DFT results

Ac2O3 (space group P-3m1, #164), neutral O monovacancy (V_O) (4-fold site), 30-atom simulation cell
functional: DSH
calculated largest spacing between adjacent energy levels near the Fermi level: 3.761 eV
calculated energy gap between occupied and unoccupied states: 1.897 eV

(001) MnFeB3 surface (space group Cmcm, #63), 10.3 Å thick film
functional: r2SCAN
surface formation energy: 2.6 J m-2

(11-20) BaScIrO6 surface (space group P312, #149), 10.6 Å thick film
functional: r2SCAN+rVV10
ionisation energy: 5.7 eV

(001) low-cristobalite BeF2 surface, 8.3 Å thick film
functional: HSE12
electron affinity: 1.9 eV

Ba3Be3AsP2H3 (space group R3)
functional: revTPSS
reciprocal of the direction-averaged inverse hole effective mass: 1.296 m₀
ΔE_mix vs. P3m1 BaBePH and P3m1 BaBeAsH: -0.065 meV per atom

La2AgAuGa4 (space group Amm2, #38)
functional: rev-vdW-DF2
remark: doubtful: it includes the strain energy of another functional's geometry
formation energy per atom: -0.6 eV atom⁻¹

InGa4P4As (space group Cm, #8)
functional: PET-MAD-S 1.6 (machine-learned potential)
G_H: 43.87 GPa
Hill Young's modulus E_H: 109.4 GPa
ν (Hill average): 0.247
calculated Vickers hardness (empirical relation): 6.624 GPa
polycrystalline longitudinal sound velocity: 5.369 km/s
transverse wave speed c_T in a polycrystalline solid: 3.113 km/s

(10-10) CrRh5 surface (space group P-62m, #189), 8.0 Å thick film
functional: HSE12s
calculated band gap: 0.0 eV